With r²SCAN+rVV10 on rescaled rev-vdW-DF2 geometries, we obtain for O at a subsurface interstitial site of the Al/Ni-terminated NiAl(110) surface (the most weakly bound atom of an adsorbed layer of 5.7 O atoms/nm² (4 per cell), with the others left on the surface, most stable site up to 2.15 Å deep) (remark: the same calculation in rev-vdW-DF2 missed its lab check on pure metals; reference state: metastable, as a structure with another adatom moved lies lower) an E_rel with respect to O_ads of 1.48 eV.
Calculations on O at a subsurface interstitial site of Ir(111) (the most weakly bound atom of an adsorbed layer of 10.3 O atoms/nm² (6 per cell), with the others left on the surface, most stable site 2.15 to 4.3 Å deep) with rev-vdW-DF2 (remark: this method missed its lab check on pure metals) yield an E_rel with respect to O_ads of 3.08 eV.